Simulation summary

Task: estimate the GGA-PBEsol result for AlZnNbGe (001) (space group I-4m2).
Answer: surface energy per unit area 1.46 J/m^2

Task: estimate the r²SCAN result for TlLu7Ge4O20 (space group P1).
Answer: K0 139 GPa

Task: estimate the r²SCAN result for Os2ZnGa2 (space group I4/mmm).
Answer: ΔEf 0.09 eV per atom

Measurements on MgBi2O6 (P42/mnm) find an optical gap of 1.61 eV (diffuse reflectance).
Task: estimate the GW (G0W0 from HSE06) result for MgBi2O6 (space group P42/mnm) (start: HSE06).
Answer: theoretical energy band gap 1.66 eV